DFT results

According to SevenNet-l3i5 (machine-learned potential), α-quartz silica(0001) surface (9.1 Å thin film) has a surface energy of 2.19 J/m². Measurements on SiO2 (quartz, P3121) find a mean surface energy of 0.78 J/m² (powder). According to DFT-PBEsol, wurtzite aluminum phosphide(11$\bar{2}$0) surface (3.9 Å thin film) has a surface energy of 0.79 J/m². According to DFT-PBE, rhombohedral InGaAsBi(11$\bar{2}$0) surface in R3m (4.5 Å thin film) has a surface energy of 0.29 J/m². At the DFT (LDA) level, rhombohedral TiNiSi$_{4}$(11$\bar{2}$0) surface in R$\bar{3}$m (3.6 Å thin film) (remark: doubtful: it includes the strain energy of another functional's geometry) shows a surface energy of 1.77 J/m². According to DFT-PBEsol, monoclinic CSi$_{7}$(010) surface in Cm (3.6 Å thin film) has a surface energy of 1.04 J/m². At the EAM (force field) level, rhombohedral magnesium(0001) surface in R$\bar{3}$m (5.2 Å thin film) shows a surface energy of 0.35 J/m². As measured, Mg (P63/mmc) has a mean surface energy of 0.79 J/m². At the MACE-MPA-0+D3(BJ) (machine-learned potential) level, A-type yttrium oxide(0001) surface (11.6 Å thin film) shows a surface energy of 1.08 J/m². In experiments on Y2O3 (cubic, Ia-3), the mean surface energy is 1.66 J/m² (surface enthalpy). At the PW91 level, monoclinic gallium oxide(100) surface (17.9 Å thin film) (remark: doubtful: it includes the strain energy of another functional's geometry) shows a surface energy of 0.45 J/m². At the DFT-r2SCAN level, zincblende indium antimonide(110) surface (7.0 Å thin film) (remark: doubtful: it includes the strain energy of another functional's geometry) shows a surface energy of 0.47 J/m². According to PET-OMat-S (machine-learned potential), cubic Na$_{2}$CdPb(110) surface in F$\bar{4}$3m (10.6 Å thin film) has a surface energy of 0.27 J/m². At the DFT (LDA) level, rhombohedral magnesium germanium nitride(11$\bar{2}$0) surface in R3m (6.4 Å thin film) (remark: doubtful: it includes the strain energy of another functional's geometry) shows a surface energy of 1.42 J/m². According to WC, tetragonal Li$_{4}$SrN$_{2}$(110) surface in I4$_{1}$/amd (5.4 Å thin film) has a surface energy of 1.32 J/m². At the DFT (LDA) level, orthorhombic ordered W$_{0.5}$Mo$_{0.5}$(001) surface in Imma (17.8 Å thin film) (remark: doubtful: it includes the strain energy of another functional's geometry) shows a surface energy of 3.41 J/m². At the MACE-MPA-0 (machine-learned potential) level, orthorhombic chromium monoboride(001) surface (5.8 Å thin film) shows a surface energy of 3.53 J/m². At the PET-OMAD-S (machine-learned potential) level, rocksalt yttrium monoselenide(001) surface (11.4 Å thin film) shows a surface energy of 0.49 J/m². At the PET-OMAD-S (machine-learned potential) level, monoclinic AgCu$_{2}$Al$_{3}$(110) surface in P2/m (4.8 Å thin film) shows a surface energy of 0.94 J/m². According to DFT (LDA), monoclinic palladium diarsenide(001) surface in C2/c (5.3 Å thin film) has a surface energy of 1.34 J/m². According to SevenNet-0 (machine-learned potential), the (110) surface of PdSe2 in Pa-3 (6.6 Å film) has a surface energy of 0.16 J/m². At the DFT-PBE level, tetragonal LaPdGa$_{3}$(100) surface in I$\bar{4}$m2 (4.2 Å thin film) (remark: doubtful: it includes the strain energy of another functional's geometry) shows a surface energy of 1.04 J/m². At the DFT-PBEsol level, tetragonal CuSnO$_{2}$(100) surface in I4mm (3.8 Å thin film) shows a surface energy of 0.42 J/m². According to r2SCAN+D4, tetragonal SrCdSi$_{3}$(100) surface in I4mm (9.3 Å thin film) (remark: doubtful: it includes the strain energy of another functional's geometry) has a surface energy of 0.65 J/m². According to DFT-PBEsol, chalcopyrite BeSiAs$_{2}$(110) surface (15.1 Å thin film) has a surface energy of 1.00 J/m². According to DFT-PBEsol, hexagonal K$_{2}$HgAs(10$\bar{1}$0) surface in P6$_{3}$/mmc (13.5 Å thin film) has a surface energy of 0.08 J/m². According to DFT-PBEsol, the (10-10) surface of wurtzite InP in P63mc (7.3 Å film) (remark: doubtful: it includes the strain energy of another functional's geometry) has a surface energy of 0.61 J/m². In experiments on InP (F-43m), the surface energy is 0.86 J/m² (single crystal, (110) face, indentation bend fracture). At the DFT-PBEsol level, orthorhombic FeCoB$_{2}$(010) surface in Pmc2$_{1}$ (3.9 Å thin film) shows a surface energy of 3.30 J/m². According to rigid-ion Morse (force field), rutile tin dioxide(110) surface in P4$_{2}$/mnm (6.8 Å thin film) has a surface energy of 1.83 J/m². According to PBE+D3(BJ), wurtzite mercury telluride(10$\bar{1}$0) surface in P6$_{3}$mc (16.0 Å thin film) (remark: doubtful: it includes the strain energy of another functional's geometry) has a surface energy of 0.26 J/m². According to PET-OMat-S (machine-learned potential), tetragonal cerium nickel borocarbide(100) surface in I4/mmm (5.4 Å thin film) has a surface energy of 1.90 J/m². According to PET-MAD-S 1.6 (machine-learned potential), orthorhombic tantalum digermanide(001) surface in Fddd (6.7 Å thin film) has a surface energy of 1.66 J/m². According to PET-OMAD-S+D3(BJ) (machine-learned potential), orthorhombic ordered Sn$_{0.5}$Si$_{0.5}$O$_{2}$(100) surface in Pmn2$_{1}$ (8.9 Å thin film) has a surface energy of 1.73 J/m². At the DFT-PBEsol level, tetragonal ordered Sc$_{0.5}$Al$_{0.5}$N(110) surface in P4/mmm (8.6 Å thin film) shows a surface energy of 1.17 J/m². According to DFT-r2SCAN, trigonal rubidium hexafluorostannate(10$\bar{1}$0) surface in P$\bar{3}$m1 (10.7 Å thin film) (remark: doubtful: it includes the strain energy of another functional's geometry) has a surface energy of 0.21 J/m².